Calculated properties

[DFT (LDA)] mercuric selenide (P6_3/mmc, no. 194) (remark: doubtful: it relaxed to a cell whose proportions differ from the given one's by over 8%): density of states within about 0.2 eV of the Fermi energy = 0.372 states/eV per atom, mean carrier speed at the Fermi energy = 3.194 10⁵ m/s
[DFT-PBEsol] NbCo4Al (F-43m, no. 216): density of states within about 0.2 eV of the Fermi energy = 1.233 states/eV per atom, Hill-averaged shear modulus G_H = 101.4 GPa, VRH Young's modulus = 266.8 GPa, elastic modulus C11 = 349.9 GPa, elastic modulus C12 = 187.2 GPa, elastic modulus C44 = 117.5 GPa